{"formula": "bare Si(100) p(2x2) slab with tilted dimers", "case": "one impact of a neutral 25 eV C atom, normal incidence, aimed 0.1 Å from the topmost Si atom, impact parameters 0.10 Å to top-layer Si and 1.82 Å to Si lying 1.4 Å below the top, slab temperature 0 K", "xc": "r2SCAN molecular dynamics", "remark": "one trajectory, not a mean", "final KE of the retained atoms (t = 524 fs) [eV]": 4.59, "final ΔE_pot (t = 524 fs) [eV]": 8.30, "energy lost to the surrounding solid (modeled as damping) by the end of the simulation at 524 fs [eV]": 7.90}
{"formula": "NH2- and NH-containing a-Si3N4 in a rearranged atomic configuration", "case": "one impact of a neutral 5 eV Cl atom, incidence along the surface normal, lateral distance 1.12 Å to the N atom 4.2 Å below the top and 0.41 Å to the Si atom 5.2 Å below the top, slab temperature 0 K", "xc": "r2SCAN molecular dynamics", "remark": "an atom too slow to escape was removed all the same; one trajectory, not a mean; a learned potential made the glass", "final KE of the retained atoms (t = 375 fs) [eV]": 1.22, "final ΔE_pot (t = 375 fs) [eV]": 1.12, "energy lost to the surrounding solid (modeled as damping) by the end of the simulation at 375 fs [eV]": 2.88}
{"formula": "rearranged form of bare monoclinic HfO2(001)", "case": "one impact of a neutral 25 eV Ar atom, incident along the normal, on a line that passes 1.65 Å from O 0.1 Å below the top and 1.17 Å from O 1.7 Å below the top, slab at 0 K", "xc": "r2SCAN molecular dynamics", "remark": "the total energy wasn't well conserved; one trajectory, not a mean", "final KE of the retained atoms (t = 302 fs) [eV]": 9.45, "final ΔE_pot (t = 302 fs) [eV]": 10.00, "energy lost to the surrounding solid (modeled as damping) by the end of the simulation at 302 fs [eV]": 3.93}